First-principles data

monoclinic C6H7NO3 in P21/m was studied in r2SCAN+D3(BJ), where its lowest optical-branch frequency at the BZ center (negative for an imaginary mode) equals 51.98 cm-1.

cubic W6NiGa in Pm-3 (+1.2% biaxial strain in the (110) plane) was studied in DFT (PBEsol), where its mean atomic volume equals 15 Å^3/atom.

trigonal HfGeSi2O8 in P3 (-0.8% biaxial strain in the (0001) plane) was studied in HSE06@PBE, where its calculated min. direct gap equals 6.489 eV.

Within DFT (PBEsol), FeCo2Ga in P4/mmm is found to have a lattice constant a of 3.939 Å, a c lattice constant of 2.891 Å, a mass density of 9.013 g/cm^3 and a mean NN distance of 2.443 Å.

La2Te2HF in P-6m2 was studied in BLYP, where its lowest optical-branch frequency at the BZ center (negative for an imaginary mode) equals 70.92 cm-1.

Within MEAM (force field), orthorhombic CrCo3 in Pmmm is found to have a bulk elastic modulus of 200 GPa.

MnAu5 in Pmmn (no spin) was studied in r2SCAN meta-GGA (remark: doubtful: two programs disagree under PBEsol), where its index of refraction at 589 nm equals 3.099 and its index of refraction at 193 nm equals 1.368.

tetragonal V3Ta2Al in P4/mmm (on the lattice of V3W2Al) was studied in TM, where its D(E) averaged from about 0.2 eV below to about 0.2 eV above EF equals 0.946 states/eV per atom.

Within DFT-LDA, monoclinic CdBH5 in C2/c (-1.5% biaxial strain in the (001) plane) is found to have an average electron effective mass of 0.54 mₑ.

Within HSE06 hybrid DFT, triclinic FeRh2Se4 in P-1 (remark: doubtful: the cell isn't fully relaxed) is found to have a net magnetic moment μ of 0.0 μB per atom.

Within DFT-LDA, hexagonal Hf6CoTe2 in P-62m is found to have a mean atomic volume of 19 Å^3/atom.

Within DFT (PBEsol), tetragonal ZnCd2HgS4 in I-42m is found to have an average electron effective mass of 0.09 mₑ.

Within HSE06 hybrid DFT, orthorhombic Ti3CrCN in Amm2 (spins up-up-down) (remark: doubtful: it includes the strain energy of another functional's geometry) is found to have a total energy with respect to the solution started from parallel spins of 31.20 meV per Cr atom.

Within PBEsol+D3(BJ), hexagonal UPd2Al3 in P6/mmm (remark: not the ground state) is found to have a D(E) averaged from about 0.2 eV below to about 0.2 eV above EF of 1.420 states/eV per atom, a spin polarisation of the electronic states near the Fermi level of 70.95 % and a largest single-site spin moment (m_max) of 1.971 μ_B. When it is measured, the ordered moment is 0.85 μB (hexagonal, for U).

monoclinic HfSn2S4Se2 in Cm was studied in HSE06+D3, where its mass density equals 5.274 g/cm^3, its mean NN distance equals 2.566 Å, its lattice constant a equals 13.92 Å, its lattice parameter b equals 3.685 Å, its c lattice constant equals 9.010 Å and its ∠(a, c) of the conventional cell equals 106.9 °.

monoclinic barium bismuthate in C2/m (at 3 GPa) was studied in HSE06 hybrid DFT, where its lattice constant a equals 10.52 Å, its lattice parameter b equals 6.083 Å, its c lattice constant equals 6.145 Å, its mass density equals 8.165 g/cm^3, its mean NN distance equals 2.227 Å and its minimum first-shell coordination distance d_min of Bi equals 2.095 Å. Experiment gives BaBiO3 (orthorhombic) at ambient pressure a density of 7.88 g/cm³. Experiment gives BaBiO3 (perovskite, C2/m) a = 4.354 Å (pseudo-cubic cell parameter of monoclinic crystal, powder x-ray diffraction, on the paper's own axes).

Cd5Mg2Se2Te5 in R3m was studied in SevenNet-l3i5+D3(BJ) (machine-learned potential), where its modulus of rigidity (Hill average) equals 11.60 GPa, its polycrystalline Young's modulus (Hill) equals 31.76 GPa, its C11 equals 60.46 GPa, its C12 equals 33.84 GPa, its C13 equals 28.13 GPa and its C33 equals 62.61 GPa.

chalcopyrite cadmium silicon phosphide (+1.5% biaxial strain in the (001) plane) was studied in MACE-MPA-0 (machine-learned potential), where its strain energy per atom equals 2.853 meV per atom and its mean in-plane normal stress in the tension-positive convention equals 1.371 GPa.

Within PET-OMAD-S+D3(BJ) (machine-learned potential), In5GaSb6 in P3m1 (at 6 GPa) is found to have a mean atomic volume of 29 Å^3/atom.

tetragonal Ca2V2Ni11Pd in I4/mmm (at 2 GPa) was studied in DFT (PBEsol), where its D(E) averaged from about 0.4 eV below to about 0.4 eV above EF equals 0.885 states/eV per atom.

Within SevenNet-0 (machine-learned potential), tetragonal Heusler MnRh2Sb (remark: doubtful: it relaxed to a cell whose proportions differ from the given one's by over 8%) is found to have a ΔHf of -0.4 eV per atom.

Within DFT (PBEsol), tetragonal La2CdZnP2O2 in P-4m2 is found to have a directionally averaged hole effective mass (harmonic mean) of 0.373 mₑ, a modulus of rigidity (Hill average) of 40.11 GPa, a polycrystalline Young's modulus (Hill) of 102.7 GPa, a C11 of 174.2 GPa and a C12 of 43.58 GPa.

Within r2SCAN meta-GGA, orthorhombic Pd2Pt4Ge3 in Amm2 (+1% uniaxial strain along [010]) is found to have a distance from Ge to its farthest first-shell neighbor of 2.846 Å and an average lateral strain of -0.385 %.

Within rev-vdW-DF2, TaNb2MoS8 in Pmm2 (at 0.5 GPa) is found to have a D(E) averaged from about 0.4 eV below to about 0.4 eV above EF of 0.592 states/eV per atom.